First-principles data

formula  space group  system  functional  mean IS (vs. CaSnO3 or SnO2) [mm/s]
triclinic Sn2GeF6  P-1  tin-119 Mössbauer spectra  r2SCAN meta-GGA  3.56
orthorhombic Sn4Pd2Sr  Pnma  tin-119 Mössbauer spectra  r2SCAN meta-GGA  2.26
monoclinic Sn2PdY2  C2/m  tin-119 Mössbauer spectra  r2SCAN meta-GGA  1.75
tetragonal Sn16Ir4Ba3  I4/mmm  tin-119 Mössbauer spectra  r2SCAN meta-GGA  2.18
hexagonal SnTiHf  P-62m  tin-119 Mössbauer spectra  r2SCAN meta-GGA  1.65
trigonal Sn2AgCuSc2  P3m1  tin-119 Mössbauer spectra  r2SCAN meta-GGA  1.63
monoclinic BiSn4In7  C2/m  tin-119 Mössbauer spectra  r2SCAN meta-GGA  2.52
tetragonal Sn3AlCa4  I4/mcm  tin-119 Mössbauer spectra  r2SCAN meta-GGA  1.87